[HSE06] chalcopyrite CdSiAs2, Pd_Si defect, 1 in 8 (remark: doubtful: it includes the strain energy of another functional's geometry): substitution energy = 1.8 eV
[HSE06] YTi2Pd9 (P4/mmm, tetragonal), Pt_Pd defect (site 4 of 4), 1 in 18 (remark: doubtful: it includes the strain energy of another functional's geometry): substitution energy = -0.3 eV